Calculated properties

According to optB86b-vdW, Sc2Te3 (11-20) (space group R-3) (14.1 Å thick film) (remark: doubtful: it includes the strain energy of another functional's geometry) has a surface energy σ of 0.70 J m-2. At the GAM level, Cu2InSb (space group Pmc2_1) (remark: doubtful: it relaxed to a cell whose proportions differ from the given one's by over 8%) shows a mean atomic volume of 19.0 Å3/atom. At the PBEsol level, ZnInSiN3 (space group Cc) shows a length of lattice vector a of 9.721 Å, a unit cell dimension b of 5.626 Å, a length of lattice vector c of 5.177 Å, a ρ of 5.872 g/cc, an average nearest-neighbor distance of 1.848 Å and an angle β between the conventional lattice vectors a and c of 90.07 °. According to PBEsol, a neutral Te vacancy (next to 2 In) in In2Ga2STe5 (space group Cm) (30-atom cell, from the pure elements) has an E_form of 0.68 eV. At the r²SCAN+D3(BJ)-ATM level, the point defect Zn(Cu) in chalcopyrite CuInTe2 (1/8 substitution) shows a substitution energy of 0.29 eV. At the DD-RSH-CAM level, a neutral Li-on-Ta antisite in LiSr3TaO6 (space group R-3c) (44-atom cell) shows a calculated gap between the highest occupied and lowest unoccupied levels of 3.707 eV, a total spin magnetic moment of the cell of 4 Bohr magnetons and a maximum spin magnetic moment on a single atom of 0.663 Bohr magnetons. At the PET-OMAD-S (machine-learned potential) level, Ta2NbP (space group Cmcm) shows a lowest zone-centre optic mode frequency (negative when imaginary) of 100.5 cm⁻¹. At the WC level, a neutral Cd-on-Sn antisite in CdZn3Sn2O8 (space group R-3m) (28-atom cell, from the pure elements) (remark: doubtful: it includes the strain energy of another functional's geometry) shows an E_form of 3.84 eV.